Task: estimate the RPBE result for the (001) surface of Ta3N5 in Cmcm (10.2 Å film) (remark: doubtful: it includes the strain energy of another functional's geometry).
Answer: surface energy per unit area 1.36 J m⁻²

Task: estimate the DFT-PBEsol result for the (110) surface of ordered Hf<sub>0.5</sub>Ti<sub>0.5</sub>GeSi in F222, #22 (4.4 Å film) (remark: doubtful: it includes the strain energy of another functional's geometry).
Answer: surface energy per unit area 1.40 J m⁻²

Q: What does DFT-PBE give for the (111) surface of PdAg<sub>3</sub> in Pm-3m, #221 (7.1 Å film)?
A: The surface energy per unit area is 0.84 J m⁻².

Task: estimate the vdW-DF result for the (001) surface of ZrSi2-type HfGe<sub>2</sub> (5.6 Å film) (remark: doubtful: it includes the strain energy of another functional's geometry).
Answer: surface energy per unit area 1.05 J m⁻²

Q: What does PET-OMat-S (machine-learned potential) give for the (11-20) surface of AgNi in P-6m2, #187 (5.4 Å film)?
A: The surface energy per unit area is 1.17 J m⁻².

Task: estimate the DFT-r2SCAN result for the (001) surface of PdNiSi2 in P21 (4.6 Å film) (remark: doubtful: it includes the strain energy of another functional's geometry).
Answer: surface energy per unit area 0.69 J m⁻²

Q: What does DFT-PBE give for the (100) surface of Cu<sub>2</sub>LaGe<sub>2</sub> in I4/mmm, #139 (8.5 Å film)?
A: The surface energy per unit area is 1.28 J m⁻².

Task: estimate the DFT-r2SCAN result for the (010) surface of PtCoFe<sub>2</sub> in Immm, #71 (4.3 Å film) (remark: doubtful: it includes the strain energy of another functional's geometry).
Answer: surface energy per unit area 2.04 J m⁻²

Q: What does SevenNet-0 (machine-learned potential) give for the (11-20) surface of CuPt-type AgPt (9.7 Å film)?
A: The surface energy per unit area is 1.46 J m⁻².

Task: estimate the DFT-PBEsol result for the (100) surface of NiPdGeSi in Pmn2<sub>1</sub>, #31 (5.1 Å film).
Answer: surface energy per unit area 1.56 J m⁻²

Task: estimate the DFT-PBE result for the (010) surface of TiSi in Cmmm, #65 (8.4 Å film).
Answer: surface energy per unit area 1.16 J m⁻²

Q: What does WC give for the (010) surface of Cd<sub>4</sub>PbS<sub>5</sub> in C2/m, #12 (3.9 Å film)?
A: The surface energy per unit area is 0.49 J m⁻².

Task: estimate the AM05 result for the (110) surface of B2 AlRu (10.5 Å film).
Answer: surface energy per unit area 2.65 J m⁻²

Q: What does non-SCC DFTB (tight binding) give for the (100) surface of rutile-type SiO<sub>2</sub> (16.9 Å film)?
A: The surface energy per unit area is 0.88 J m⁻².
Measurements on SiO2 (amorphous) find a mean surface energy of 0.259 J/m² (296 K, heat of solution).

Task: estimate the DFT-PBE result for the (11-20) surface of L11 NiCu (6.2 Å film) (remark: doubtful: it includes the strain energy of another functional's geometry).
Answer: surface energy per unit area 1.96 J m⁻²

Task: estimate the DFT-PBE result for the (110) surface of Sn<sub>4</sub>PbSe<sub>5</sub> in I4/mmm, #139 (9.0 Å film) (remark: doubtful: it includes the strain energy of another functional's geometry).
Answer: surface energy per unit area 0.15 J m⁻²

Q: What does DFT-PBE give for the (100) surface of t-HfO<sub>2</sub> (19.5 Å film) (remark: doubtful: it includes the strain energy of another functional's geometry)?
A: The surface energy per unit area is 1.25 J m⁻².

Q: What does optB88-vdW give for the (110) surface of CsCl-type RhFe (12.8 Å film) (remark: doubtful: it includes the strain energy of another functional's geometry)?
A: The surface energy per unit area is 2.19 J m⁻².

Q: What does DFT-PBE give for the (100) surface of Co<sub>2</sub>FeWP<sub>2</sub> in Pmn2<sub>1</sub>, #31 (3.6 Å film) (remark: doubtful: it includes the strain energy of another functional's geometry)?
A: The surface energy per unit area is 2.30 J m⁻².

Q: What does DFT-PBEsol give for the (10-10) surface of ε-TaN in P-62m, #189 (15.0 Å film)?
A: The surface energy per unit area is 3.70 J m⁻².

Q: What does DFT (LDA) give for the (100) surface of LiFeP in P4/nmm (5.5 Å film) (remark: doubtful: it includes the strain energy of another functional's geometry)?
A: The surface energy per unit area is 1.97 J m⁻².

Q: What does DFT-PBEsol give for the (110) surface of Co<sub>2</sub>Rh<sub>2</sub>Ru in I4/mmm, #139 (7.5 Å film)?
A: The surface energy per unit area is 2.88 J m⁻².

Task: estimate the DFT-r2SCAN result for the (11-20) surface of RuPt in P-6m2 (5.5 Å film).
Answer: surface energy per unit area 2.49 J m⁻²

Task: estimate the DFT-PBE result for the (11-20) surface of CuPt-ordered In<sub>0.5</sub>Ga<sub>0.5</sub>Sb in R3m, #160 (4.5 Å film) (remark: doubtful: it includes the strain energy of another functional's geometry).
Answer: surface energy per unit area 0.29 J m⁻²

Task: estimate the EAM (force field) result for the (111) surface of bcc W (6.4 Å film).
Answer: surface energy per unit area 2.97 J m⁻²
Experiment gives W (bcc, Im-3m) a mean surface energy of 2.8 J/m².

Task: estimate the DFT-PBEsol result for the (100) surface of Cd2ZnS2Se in I-4m2 (8.1 Å film).
Answer: surface energy per unit area 0.40 J m⁻²

Task: estimate the revPBE result for the (110) surface of Sc4InN5 in I4/mmm (9.1 Å film) (remark: doubtful: it includes the strain energy of another functional's geometry).
Answer: surface energy per unit area 0.95 J m⁻²

Task: estimate the DFT (LDA) result for the (11-20) surface of Si<sub>2</sub>CGe in R3m, #160 (10.0 Å film) (remark: doubtful: it includes the strain energy of another functional's geometry).
Answer: surface energy per unit area 0.75 J m⁻²

Q: What does DFT-PBE give for the (110) surface of WGeSi in I4mm, #107 (11.6 Å film)?
A: The surface energy per unit area is 1.95 J m⁻².

Task: estimate the DFT-PBE result for the (11-20) surface of rhombohedral NbLiO<sub>3</sub> in R3c, #161 (5.2 Å film).
Answer: surface energy per unit area 0.83 J m⁻²

Q: What does PET-MAD-S 1.6 (machine-learned potential) give for the (001) surface of TiSe in Pnma, #62 (6.3 Å film)?
A: The surface energy per unit area is 0.65 J m⁻².

Q: What does PET-MAD-S 1.6 (machine-learned potential) give for the (11-20) surface of 1T-PdTe<sub>2</sub> (6.1 Å film)?
A: The surface energy per unit area is 0.54 J m⁻².